DFT results

Crystal & Space group & System & experiment & Functional & Remark & Result \\
\hline
Sr3MgPd3 & Cmcm & - & - & PBEsol & - & average DOS within approximately ±0.4 eV of the Fermi level 0.438 states/eV per atom; Hill-averaged shear modulus G$_H$ 22.67 GPa; Young's modulus (Voigt–Reuss–Hill average) 58.79 GPa; VRH Poisson's ratio 0.297; v$_L$ (polycrystal) 3.714 km/s; transverse sound velocity v$_t$ of the polycrystalline aggregate 1.997 km/s \\
InPd & Pm-3m & point defect Rh$_{In}$, 25% Rh doping & - & HSE06 & - & average DOS within approximately ±0.4 eV of the Fermi level 0.480 states/eV per atom \\
Ge$_2$Ni$_2$PdTi & P4mm & - & - & LDA & - & average DOS within approximately ±0.4 eV of the Fermi level 0.944 states/eV per atom; largest local magnetic moment (spin contribution) 0.000 μ_B \\
ClH$_2$HgN & Pmma & point defect N$_{i}^{0}$, periodic cell with 40 atoms & - & HSE06+D3(BJ) & doubtful & calculated largest gap near E$_F$ 2.509 eV \\
ceria (CeO$_2$) & Fm-3m & (1 1 1) facet, slab thickness = 15.6 Å & CeO2 (Fm-3m): electron affinity 4 eV (from conduction band minimum versus vacuum) & r2SCAN+SOC & - & electron affinity χ 4.49 eV \\
KPtO6I & P312 & (11-20) surface, 10.4 Å film & - & HSE06 & - & average nearest-neighbour interatomic distance 1.943 Å; vertical distance between the film's topmost and bottommost nuclei 10.26 Å; shortest interatomic distance 1.753 Å \\
(0 1 0)-oriented FH$_2$ORb surface & Pnma & slab thickness = 4.1 Å & - & HSE06 & doubtful: the cells may differ in a second way, such as a distortion that only some of them made, so their differences needn't come from the stated change & calculated energy band gap 6.57 eV \\
Au$_2$CuIn & I-4m2 & point defect Hg$_{In}$, on 1 of 9 sublattice sites & - & r2SCAN & - & average DOS within approximately ±0.4 eV of the Fermi level 0.283 states/eV per atom \\
C$_2$Nb$_2$Ti & C2/c & - & - & r2SCAN & - & lattice constant a 5.372 Å; unit cell dimension b 9.430 Å; unit-cell parameter c 5.378 Å \\
AuNbS$_3$ & P2$_1$/m & point defect Sn$_{Nb}$, on 1 of 6 sublattice sites & - & r2SCAN+D3(BJ)-ATM+SOC & - & calculated largest gap near E$_F$ 0.280 eV; calculated energy separation between the highest filled and lowest empty states 0.000 eV \\
Zr3Fe2Rh & P4/mmm & (110) surface, 9.0 Å film & - & r2SCAN+rVV10 & - & total magnetic moment per atom 0.34 μB/atom \\
Hf3FeN & Cmcm & Ga substituting for Fe, 1 in 6 & - & r2SCAN & - & lattice constant a 3.238 Å; unit cell dimension b 11.16 Å; unit-cell parameter c 8.626 Å; avg. dopant–NN distance (6 neighbors) 2.728 Å; relative change in volume per atom 1.111 % \\